According to r2SCAN on HSE06 geometries, C substituting for N paired with H at an interstitial site in h-BN (at the measured lattice, charge -1, spin 1/2, about C3v symmetry, nucleus: B with 2 N at 1.45 Å and 1 C at 1.51 Å, 2.16 Å from the atom with the most spin, mean of 3 alike) (remark: this charge is never the stable one) has an e²qQ/h for ¹¹B of 4.00 MHz and a Voronoi atomic spin population ρ of 0.069 electrons. At the HSE level, B substituting for C paired with vanadium substituting for Si in 4H-SiC (4H polytype, charge -1, spin 1/2, on the quasi-cubic site of C and the quasi-cubic site of Si, about Cs symmetry, nucleus: B with 3 Si at 1.92 to 1.93 Å and 1 V at 2.00 Å, part of the defect, 2.0 Å from the atom with the most spin) (remark: a mean over unlike nuclei or directions; sensitive to the k-mesh) shows an e²qQ/h for ¹¹B of 0.15 MHz, a Voronoi atomic spin population ρ of -0.039 electrons, a local s-channel spin population (PAW-sphere projection) of -0.006 electrons and a p-projected spin magnetization within the atom's PAW sphere of -0.030 electrons. According to r2SCAN on HSE06 geometries, substitutional B paired with Ni at an interstitial site in Si (charge 0, spin 1/2, about Cs symmetry, nucleus: B with 4 Si at 2.07 to 2.17 Å and 1 Ni at 2.10 Å, part of the defect, 2.1 Å from the atom with the most spin) (remark: another electronic state than HSE06's; the sign means little, as η is near 1) has an e²qQ/h for ¹¹B of -0.37 MHz. At the HSE level, B on Si's site next to Ti on Hf's site in HfSiO4 (I41/amd) (charge 0, spin 1/2, about Cs symmetry, nucleus: B with 3 O at 1.40 Å, part of the defect, 2.27 Å from the atom with the most spin) (remark: a lower, rearranged state exists) shows an e²qQ/h for ¹¹B of 3.46 MHz, an asymmetry parameter η of 0.12, a Voronoi atomic spin population ρ of -0.003 electrons and a p-projected spin magnetization within the atom's PAW sphere of -0.001 electrons.